Computed values

| Compound | Case | Functional | Remark | Strain energy relative to the stress-free cell [meV per formula unit] | Mean in-plane stress (positive if tensile) [GPa] |
|---|---|---|---|---|---|
| perovskite phase of KNbO3 | (111) epilayer, biaxial strain +2%, SG Cm | LDA | not checked against measurements | 45.6 | 5.7 |